Calculated properties

## low-density amorphous structure of InGaZnO4 at 5.53 grams per cubic centimetre, In atom (bonded to 6 O at 2.10 to 2.30 Å), defect-free, quenched sample 4
HSE06 on r²SCAN geometries results
remark: such values missed their lab check, which had only other elements; a learned potential made the glass
quadrupole coupling C_Q of ¹¹⁵In: 214 MHz